{"compound": "(100) LaPtGe3 surface", "space_group": "P2/m", "system": "4.2 Å thick", "method": "HISS", "calculated band gap [eV]": 0.00}
{"compound": "Rh5Al", "space_group": "Cmmm", "method": "PET-OMat-S (machine-learned potential)", "mean atomic volume [A^3/atom]": 14.0}